Computed values

At the rev-vdW-DF2//r2SCAN+rVV10 level, the reaction SiHCl3(g) → SiHCl2* + Cl* (dissociative adsorption; SiHCl2 goes to the Ge atom and Cl to the Si atom) at two bonded surface atoms (bare Si and bare Ge) on hydrogen-passivated silicon (110) surface outside the reaction site (slab model with a 1.25 nm² lateral cell) (remark: r2SCAN+rVV10 missed its lab check on barriers) shows an activation barrier from the adsorbed state of 0.32 eV, a ΔE‡ measured from the infinitely separated reactants of -0.04 eV, an activation energy of the reverse reaction of 1.84 eV and a maximum uphill energy along the reaction pathway, from any state to any later one of 0.32 eV.

At the HSE06-D3(BJ)//r2SCAN+rVV10 level, the etch step (*O)2Si(OH)2 + HCOOH(g) → (*O)Si(OCHO)(OH)2 + *OH (HCOOH breaking the Si-O back bond) on geminal-silanol-terminated α-quartz SiO2(0001) (9.7 OH nm⁻²) (simulation box with 1.44 nm² in-plane area) (remark: r2SCAN+rVV10 missed its lab check on barriers) shows an energy barrier from the adsorbed reactants to the transition state of 2.30 eV, a transition-state energy minus the sum of the isolated reactant energies of 1.69 eV and a reverse barrier height of 0.47 eV.